crystal & system & method & result \\
\hline
pre-reactive complex for the protonolysis reaction Ta(OH)2Br3 + H2O → Ta(OH)3Br2 + HBr in the gas phase & spin singlet & ωB97X-D3(BJ) & Ta–Br distance (bond broken in the reaction) 2.53 angstrom; bond order (Mayer) of the Ta–Br bond broken on going from reactants to products 0.95; H–O distance (bond broken in the reaction) 0.97 angstrom; bond order (Mayer) of the H–O bond broken on going from reactants to products 0.94; Ta-O bond distance (bond that forms during the reaction) 2.31 angstrom; bond order (Mayer) of the Ta–O bond formed on going from reactants to products 0.37 \\
homogeneous gas-phase protolytic reaction between Ta(OH)Br4 and H2O producing Ta(OH)2Br3 and HBr & - & ωB97X-D3(BJ) & Ta–Br interatomic distance for the bond that reacts in the first reactant 2.43 angstrom; Mayer bond order (MBO) of the reactive Ta–Br bond in the first reactant 1.20; Hirshfeld charge q_Ta in reactant 1 0.59 e; d(H–O) of the reacting bond in the second reactant 0.96 angstrom; Mayer bond order of the second reactant's reacting hydrogen–oxygen bond 1.00 \\
homogeneous gas-phase protolytic reaction between Ta(NH2)2Br3 and NH3 producing Ta(NH2)3Br2 and HBr & - & ωB97X-D3(BJ) & Ta–Br interatomic distance for the bond that reacts in the first reactant 2.48 angstrom; Mayer bond order (MBO) of the reactive Ta–Br bond in the first reactant 1.03; Hirshfeld charge q_Ta in reactant 1 0.61 e; d(H–N) of the reacting bond in the second reactant 1.01 angstrom; Mayer bond order of the second reactant's reacting hydrogen–nitrogen bond 1.00 \\